surface step SiHOC(CH3)(CHC(CH3)(O))* → SiOC(CH3)(CHC(CH3)(O))* + H* on the Rh(211) surface by rev-vdW-DF2 (remark: not checked against measurements; a bond is so stretched that an adsorbate may be little more than its pieces) -> reaction energy E_rxn, non-interacting separate adsorbates -1.11 eV